According to r²SCAN, Cs3ErTe3 (space group C2/m) has a G of 4 GPa and a modulus of elasticity of 11 GPa. According to r²SCAN+rVV10, Pb4SnSe5 (space group R-3m) has a G of 31 GPa and a modulus of elasticity of 78 GPa. At the r²SCAN level, ZrCoSi (space group Pnma) shows a G of 96 GPa and a modulus of elasticity of 241 GPa. According to r²SCAN, SrV3O9 (space group C2221) has a G of 11 GPa and a modulus of elasticity of 30 GPa. According to r²SCAN+rVV10, YAu2 (space group I4/mmm) has a G of 42.6 GPa and a modulus of elasticity of 114 GPa. At the r²SCAN level, CoAl2 (space group Fd-3m) shows a G of 85 GPa and a modulus of elasticity of 212 GPa. At the r²SCAN+rVV10 level, Ag2ZnGeTeS3 (space group Cm) shows a G of 18 GPa and a modulus of elasticity of 49 GPa. According to r²SCAN, MnCo2Ga4 (space group P4/mmm) has a G of 66 GPa and a modulus of elasticity of 165 GPa. According to r²SCAN+rVV10, Sn3Bi2Sb6 (space group R-3m) has a G of 26 GPa and a modulus of elasticity of 63 GPa. According to r²SCAN+D4, ordered CdSiAs1.5P0.5 (space group C2) has a G of 37 GPa and a modulus of elasticity of 94 GPa. At the r²SCAN level, VCo (space group Pm-3m) shows a G of 106 GPa and a modulus of elasticity of 271 GPa. At the r²SCAN level, Pd5PbSb (space group P4/mmm) shows a G of 32 GPa and a modulus of elasticity of 88 GPa.